First-principles data

compound; space group; case; functional; remark; result
AlCo₂Si; Fm-3m, #225; +0.8% equibiaxial strain in (110); MACE-MPA-0 (machine-learned potential); -; average volume per atom 10.9 Å^3/atom
double perovskite LuBa₂SbO₆; -; -; PBEsol; -; "average high-frequency dielectric constant 4.433; long-wavelength index of refraction (isotropic average) 2.105; birefringence (n_e − n_o) 0.000; lowest zone-center optical phonon frequency (negative if imaginary) -32.84 cm^-1"
SrGeF; R-3m; -; r²SCAN; -; formation energy per atom -2.38 eV atom⁻¹
Mg₂SrSb₂O₈; R-3, #148; -; AM05; -; electron effective mass m* 0.35 m_0
PtCu2; Fm-3m; on the lattice of PtAl2; LDA; without LO-TO splitting; highest Γ-point phonon frequency 163 cm^-1
ScPtP; F-43m; -; sX-LDA; -; electron effective mass m* 0.08 m_0
Ir₂TaHf; Pm, #6; -; SG4; -; "electronic density of states near the Fermi level (within about 0.2 eV) 0.579 states/eV per atom; average band velocity magnitude at E_F 3.997 10⁵ m/s"
AgTi; Pmma, #51; +1.2% equibiaxial strain in (010); EAM (force field); -; "strain-induced change in total energy 2.844 meV atom⁻¹; direction-averaged in-plane stress σ_ip (positive for tension) 2.135 GPa"
Bi₃Au₄AgBa₂; P-4m2, #115; -; rSCAN; -; electronic density of states near the Fermi level (within about 0.2 eV) 0.300 states/eV per atom
Al₂In₃P₃N₂; R3m, #160; -; PET-OMat-S+D3(BJ) (machine-learned potential); without LO-TO splitting; highest Γ-point phonon frequency 678 cm^-1
NaNbSe3; R-3; -; SOGGA11; doubtful; "average high-frequency dielectric constant 9.108; long-wavelength index of refraction (isotropic average) 3.018"
La6Cu3Ni; Amm2; +1% uniaxial strain along [010]; HSE12s+SOC; -; "electronic density of states near the Fermi level (within about 0.2 eV) 0.905 states/eV per atom; strain-induced change in total energy 0.398 meV atom⁻¹; uniaxial stress (tension positive) 0.482 GPa"